DFT results

crystal	space group	system	functional	remark	off-center distance of the Ni dopant, charge state +4 [Å]
anatase TiO2	I41/amd	Ni on Ti's site	HSE06 hybrid DFT	this charge state isn't settled	0.39